{"compound": "Pt-Co-Ni compound Pt4CoNi", "space_group": "P4/nmm, No. 129", "system": "strained +3% in shear between [110] and [001]", "method": "PBEsol+DMFT", "maximum long-time d-shell magnetic moment in the paramagnetic phase [μB]": 1.325, "max. instantaneous d moment [μB]": 1.799, "quasiparticle mass enhancement": 2.092}